We ran r2SCAN+rVV10 on a sheet of SnGeS2Se2 in P21/m (3 layers) (remark: doubtful) and found that its electron affinity χ is 5.80 eV.
When Fe4Co3Pd in I4/mmm is calculated with PBEsol+SOC, the DOS within ~0.2 eV of EF is 0.792 states/eV per atom, the largest local magnetic moment (spin contribution) is 2.715 Bohr magnetons and the maximum absolute site-resolved orbital moment m_orb is 0.072 Bohr magnetons.
When a (10-10)-oriented hexagonal Ga3Pd2Ca3Ge surface in P-62m (film thickness 12.6 Å) is calculated with HSE06 hybrid DFT, the DOS within ~0.2 eV of EF is 0.332 states/eV per atom.
When Ni-site Co in rhombohedral NiRu5 in R32 (on 1 of 4 sublattice sites) is calculated with HSE06 hybrid DFT, the substitution energy is 0.65 eV.
When neutral Al on the Ru site (next to 4 Al, 4 Nb and 6 Ru) in orthorhombic Al4CuRu4Nb in Amm2 (40 atoms per supercell, pure elements as reference) is calculated with r2SCAN meta-GGA, the ΔEf is 1.31 eV.
We ran GGA-PBEsol on Al-site Ga (next to 9 Al and 3 Ni) in trigonal AlNi in P-3m1 (on 1 of 27 sublattice sites) and found that its a-axis length is 2.676 Å, its cell parameter along the c axis is 12.35 Å, its avg. dopant–NN distance (12 neighbors) is 2.662 Å and its volume change per atom is 0.145 %.
When the neutral C vacancy (next to 4 Hf and 2 Zr) in tetragonal ordered Hf0.2Zr0.8C in I4/mmm (50 atoms per supercell, pure elements as reference) is calculated with GGA-PBEsol, the ΔEf is 1.15 eV.
When the neutral Li interstitial in monoclinic Ga8N3P3Sb2 in Pm (32 atoms per supercell, pure elements as reference) is calculated with PET-OMat-S (machine-learned potential) (remark: doubtful), the ΔEf is -0.98 eV.
We ran HISS on a (010)-oriented orthorhombic MoZrGe surface in Pnma (film thickness 5.3 Å) and found that its theoretical energy band gap is 0.00 eV.
We ran rVV10 on neutral Se on the Sb site (site 2 of 3) in triclinic ScSb3Se6 in P1 (30 atoms per supercell, pure elements as reference) and found that its ΔEf is 1.49 eV.
We ran r2SCAN meta-GGA on orthorhombic TiZr5HfSc in Amm2 and found that its formation energy is 0.01 eV/atom.
We ran GGA-PBEsol on a (001)-oriented tetragonal ScCeSb surface in I4/mmm (film thickness 8.1 Å) and found that its net spin moment is 0.81 Bohr magnetons per atom.
When a (100)-oriented tetragonal Hf2ScSi2 surface in P4/mbm (film thickness 7.0 Å) is calculated with r2SCAN meta-GGA, the theoretical energy band gap is 0.00 eV.
We ran GGA-PBEsol on a neutral Nb-on-V antisite in NbVC in C2/m (36-atom cell, from the pure elements) and found that its ΔEf is -0.16 eV.
When MgTl2SiSe4 in I-42m is calculated with r2SCAN meta-GGA, the V/N is 27.0 Å³/atom.
When Zn2TaN3 in Cmc21 is calculated with SCAN+rVV10 (remark: doubtful: it includes the strain energy of another functional's geometry), the formation energy is -0.71 eV/atom.
When a (100)-oriented orthorhombic Al4YMg surface in Immm (film thickness 4.5 Å) is calculated with r2SCAN+rVV10, the work function φ is 4.21 eV.
We ran HSE06 hybrid DFT on the (110) surface of Ti4MoIr5 in P4/mmm (8.1 Å film) and found that its work function φ is 4.49 eV.
When triclinic In2MgSeSTe2 in P1 is calculated with r2SCAN meta-GGA, the formation energy is -0.79 eV/atom.
We ran SOGGA on the neutral Cs vacancy in tetragonal YbCs2Cl4 in I4/mmm (35-atom host supercell) (remark: 4f moments left out) and found that its total spin magnetic moment of the cell is 0.998 Bohr magnetons and its largest local magnetic moment (spin contribution) is 0.070 Bohr magnetons.
We ran rVV10 on the neutral W vacancy (site 2 of 2) in trigonal TaW2VS8 in P3m1 (36-atom host supercell) and found that its DOS within ~0.4 eV of EF is 0.338 states/eV per atom, its spin polarization ratio near the Fermi energy is -15.76 % and its largest local magnetic moment (spin contribution) is 0.822 Bohr magnetons.
We ran r2SCAN+SOC on monoclinic Ga5Zn2Ti5 in C2/m and found that its DOS within ~0.4 eV of EF is 0.543 states/eV per atom.
We ran GGA-PBEsol on tetragonal CoVSrP2 in I-4m2 (remark: without LO-TO splitting) and found that its ω_max(Γ) is 427 cm^-1.
When Mg-site Au in tetragonal Ag5MgCa in I-4m2 (on 1 of 4 sublattice sites) is calculated with HSE12s, the DOS within ~0.4 eV of EF is 0.296 states/eV per atom.
We ran r2SCAN+rVV10+SOC on tetragonal Au2Pd7Ta3 in I4/mmm and found that its DOS within ~0.4 eV of EF is 0.454 states/eV per atom.
When a neutral Mo vacancy in MoBr3 in Pmmn (32-atom cell) is calculated with HSE06 hybrid DFT, the theoretical energy gap between occupied and unoccupied states is 0.667 eV, the total spin magnetic moment of the cell is 0.000 Bohr magnetons and the largest local magnetic moment (spin contribution) is 2.218 Bohr magnetons.
We ran r2SCAN+rVV10 on As-site N (site 6 of 6) in monoclinic Ga2In2PAs3 in Pm (on 1 of 12 sublattice sites) and found that its substitution energy is 1.48 eV.
We ran r2SCAN meta-GGA on a neutral C interstitial in Y2AuIn8 in P4/mmm (33-atom cell) and found that its DOS within ~0.4 eV of EF is 0.383 states/eV per atom.
When a sheet of monoclinic HfTeSe4 in P2/m (1-layer) is calculated with rVV10, the cleavage energy Ecl is 0.38 J m⁻².
When Ga-site Cd in tetragonal GaNaGeO4 in I-4 (on 1 of 5 sublattice sites) is calculated with PBEsol+D3(BJ), the total spin magnetic moment of the cell is 1 Bohr magnetons and the largest local magnetic moment (spin contribution) is 0.212 Bohr magnetons.
When a (100)-oriented tetragonal Al2BaTe4 surface in P4/nbm (film thickness 4.2 Å) is calculated with r2SCAN+D3(BJ), the E_vac − E_VBM is 5.45 eV.
We ran HSE06 hybrid DFT on tetragonal SnGaIr2Ba in P4/nmm and found that its theoretical energy band gap is 0.00 eV.